tetragonal NiFe3Na4As4 (space group P-42m) by r²SCAN → E_f -0.41 eV/atom
rhombohedral Bi8AuPd3 (space group R-3) by r²SCAN+rVV10 → E_f -0.15 eV/atom